r2SCAN+SOC predicts that Ti6MoCu in Pmmm has a volume of 16.1 Å³/atom. DFT (LDA) predicts that Na2IrBr5 in P4/mmm has a volume of 28.9 Å³/atom.